Simulation summary

Crystal	Symmetry	System	Functional	Remark	Result
monoclinic Hf₃ZnGa₃ intermetallic	C2/m	(001) slab, 12.3 Å thin film	r2SCAN+SOC	-	D(E) averaged from about 0.2 eV below to about 0.2 eV above EF 0.525 states/eV per atom
HfZr3Se6Te2	P3m1	Sb substituting for Se (site 2 of 6), 1 in 24	r2SCAN+D3(BJ)+SOC	-	D(E) averaged from about 0.4 eV below to about 0.4 eV above EF 0.185 states/eV per atom
CoNbGe2	P4/nmm	neutral Nb vacancy, 32-atom cell, from the pure elements	SevenNet-l3i5 (machine-learned potential)	-	formation energy E_f 2.30 eV
ScTi2Ga4	I4/mmm	(101) surface, 8.3 Å film	hybrid DFT (HSE06)	-	calculated band-gap energy 0.00 eV
CrSi2-type tantalum digermanide	-	substitutional sodium impurity at the tantalum site, doped with 16.7% sodium	DFT-PBEsol	-	D(E) averaged from about 0.4 eV below to about 0.4 eV above EF 0.347 states/eV per atom
Pd6AuZn2	Fmmm	(001) surface, 12.0 Å film	DFT-PBEsol	-	D(E) averaged from about 0.2 eV below to about 0.2 eV above EF 0.698 states/eV per atom
monoclinic potassium copper hydride KCuH₂	C2/m	neutral copper vacancy, 32-atom supercell, elemental reference states	PET-OMat-S+D3(BJ) (machine-learned potential)	-	formation energy E_f 0.85 eV
HfCrAl4	Pmma	neutral N interstitial, 24-atom cell	PBEsol+DMFT	-	largest lasting magnetic moment of any d shell in the paramagnetic regime 1.156 μ_B; maximum short-time (τ = 0) d-shell moment 2.237 μ_B
tetragonal lanthanum nickel gold germanide La₂NiAu₃Ge₄	P4̄m2	neutral germanium vacancy (site 1 of 3), 30-atom supercell, elemental reference states	hybrid DFT (HSE06)	doubtful: it includes the strain energy of another functional's geometry	formation energy E_f 0.43 eV
hexagonal yttrium aluminum carbide YAl₃C₃	P6₃/mmc	substitutional cadmium impurity at the aluminum site (3-fold site), substituted fraction x = 1/24	DFT (r2SCAN)	-	length of lattice vector a 3.442 Å; lattice parameter c 17.27 Å; ⟨d⟩ from the doped site to its 3 NNs 2.152 Å; atomic volume change ΔΩ/Ω0 1.423 %
SrAuBi	P63mc	(11-20) surface, 12.1 Å film	DFT (LDA)	doubtful: it includes the strain energy of another functional's geometry	surface energy 0.87 J m⁻²
orthorhombic calcium lanthanum silver silicide CaLaAgSi₃	Fmmm	substitutional antimony impurity at the silicon site (site 1 of 2), substituted fraction x = 1/12	DFT-PBEsol	-	D(E) averaged from about 0.4 eV below to about 0.4 eV above EF 0.371 states/eV per atom